1. non-crystalline In–Ga–Zn oxide with [In]:[Ga]:[Zn] = 1:3:2, Ga atom (neighbours O at 1.83, 1.89 and 1.92 Å; H at 1.60 Å; nearest metal Zn at 2.81 Å; 1.6 Å from the defect) at an O vacancy holding two H (charge 0; as two H on metals; the missing O was bonded to 1 Ga and 3 Zn; nearest metals Ga at 1.8 Å, Zn at 2.0 Å, Zn at 2.2 Å, Zn at 2.2 Å and Ga at 3.0 Å): r2SCAN (remark: such values missed their lab check; a learned potential made the glass) quadrupole coupling C_Q of ⁷¹Ga -17.8 MHz, field-gradient asymmetry η 0.60
2. monoclinic hafnia, complex formed by a substitutional C impurity at the O site and a substitutional C impurity at the O site, most stable geometry for each charge state: DD-r2SCAN (remark: not checked against measurements) lowest principal value of the elastic dipole (positive if it expands the crystal) (charge 0) 0.7 eV, middle principal value of the elastic dipole (positive if it expands the crystal) (charge 0) 8.6 eV, highest principal value of the elastic dipole (positive if it expands the crystal) (charge 0) 22.1 eV
3. bare W(110) surface, methoxo(methyl)bis(methylcyclopentadienyl)hafnium adsorbed on a full inhibitor layer of bis(dimethylamino)dimethylsilane (bound by SiMe2(NMe2)2 → SiC4H12N* + C2H6N*; 1.3 per nm²), 1.48 nm² surface unit cell, gas-phase pressure of 10 Pa: transition-state theory on r2SCAN+rVV10 (remark: not checked against measurements; with estimated vibrations) log10 of the equilibrium fractional coverage by the intact molecule, ignoring reactions (250 °C) -8.1
4. Gd,Ti-codoped polar orthorhombic (Pca2_1) HfO2 with Gd on 12.5% and Ti on 6.25% of the cation sites and compensating vacancies on 3.12% of the O sites, unstressed, disorder represented by a single Hf26Gd4Ti2O62 quasirandom cell: PBEsol (remark: not checked against measurements; the polar phase is strongly distorted; 4f levels left out) computed band gap (counting any defect levels) 3.01 eV
5. non-crystalline Al2O3 with 7.2 surface OH groups per square nanometer, reaction O-H* + MoCl5 → O-MoCl4* + HCl at a full inhibitor layer of 1,3-diisopropylimidazol-2-ylidene (bound by IiPr → IiPr*; 0.9 per nm²), 1.11 nm² surface unit cell: r2SCAN+rVV10 (remark: not checked against measurements; one patch of a glass that a learned potential made; the slab has a lower form) transition-state energy (relative to the separated reactants) -1.48 eV, activation barrier (from the adsorbed state) 0.59 eV, shift of the transition-state energy by the inhibitor (inhibited less uninhibited surface, each at its best site) -0.17 eV, reaction energy (from the separated reactants to the adsorbed products) -2.39 eV, reaction energy (from the separated reactants to the separated products) -1.98 eV
6. the reaction SiH3CH3* → SiH2CH3* + H* on Sc/Si-terminated ScSi(010) (axes c < a < b): harmonic transition-state theory on RPBE//rev-vdW-DF2 log10 of the forward rate constant in s⁻¹ (200 °C) 11.1, log10 of the forward rate constant in s⁻¹ (300 °C) 11.4, log10 of the forward rate constant in s⁻¹ (400 °C) 11.6, log10 of the reaction probability per collision from the gas (300 °C) -0.6
7. amorphous InGaZnO4, O atom (bonded to 2 In and 1 Ga; 2.86 Å from the defect) at an O vacancy (charge +2; the missing O was bonded to 3 In; nearest metals In at 2.1 Å, In at 2.2 Å, In at 2.2 Å, Zn at 3.0 Å and In at 3.2 Å): r2SCAN (remark: not checked against measurements; a learned potential made the glass; without the cell's charged background, about 0.2 eV higher per unit of positive charge; with the core hole its sign may differ) initial-state O 1s binding-energy shift (relative to its element's mean in the defect-free film) -0.09 eV, initial-state O 1s binding-energy shift (relative to the same atom without the defect) 0.11 eV
8. bare Cu(111) surface, reaction benzotriazole → C6H5N3* (with its ring open), 0.88 nm² surface unit cell, gas-phase pressure of 10 Pa: transition-state theory on r2SCAN+rVV10 (remark: this method missed its lab check on sticking probabilities; with estimated vibrations) log10 of the prefactor of the reaction from the adsorbed state in s⁻¹ (250 °C) 13.1, log10 of the rate constant of the reaction from the adsorbed state in s⁻¹ (250 °C) 3.9
9. non-crystalline In–Ga–Zn oxide with [In]:[Ga]:[Zn] = 1:4:1, O atom (neighbours Ga at 1.81 Å (which has 3 O), Ga at 2.09 Å (5 O), In at 2.09 Å (5 O); 3.63 Å from the defect) at interstitial H (charge 0; as a hydroxyl; nearest metals Ga at 2.1 Å, Ga at 2.4 Å, Zn at 2.4 Å, Ga at 2.6 Å and Ga at 3.3 Å): LAK on r2SCAN geometries (remark: not checked against measurements; a learned potential made the glass; it may ionize in a larger cell; this form is never the stable one in HSE06) isotropic ¹⁷O hyperfine coupling -50.6 MHz, principal ¹⁷O hyperfine value (smallest in size) -35.5 MHz, principal ¹⁷O hyperfine value (middle in size) -36.2 MHz, principal ¹⁷O hyperfine value (largest in size) -80.0 MHz
10. bare Co(0001), Si atom (in C6H15NSi; bonded to H and N, and to 3 Co of the surface) of reacted SiH3(NiPr2) (split into C6H15NSi (on Co) and 2 × H (on Co)), coverage 1.19 per nm²: PBEsol ΔSCF on r2SCAN+rVV10 geometries (remark: not checked against measurements; other products may be lower) core-level Si 2p3/2 binding-energy shift (relative to Si bonded to 3 H and N in gaseous SiH3(NiPr2), after adding the adsorbate-free surface's work function) -1.47 eV
11. non-crystalline In–Ga–Zn oxide with [In]:[Ga]:[Zn] = 1:1:2, O atom (bonded to 1 Ga and 2 Zn; 3.34 Å from the defect) at an O vacancy holding two H (charge +2; as one H on metal and a hydroxyl; the missing O was bonded to 2 In and 2 Zn; nearest metals Zn at 1.8 Å, In at 2.1 Å, In at 2.4 Å, Zn at 3.0 Å and Ga at 3.4 Å): HSE06 on r2SCAN geometries (remark: such values missed their lab check; a learned potential made the glass) quadrupole coupling C_Q of ¹⁷O 4.18 MHz
12. cubic rhodium metal (Rh) (Fm-3m), open step along [11-2] on the (111) surface, unreconstructed monolayer-high step modeled by a (354) vicinal slab with 10.7 Å terraces, site-averaged over Rh having 9 neighbors within a radius of 3.20 Å: PBEsol outward displacement from the bulk site (normal to the vicinal surface) -0.06 Å, mean change in its bond lengths from the bulk -0.8 %, centre of its occupied d states (relative to the Fermi level) -2.59 eV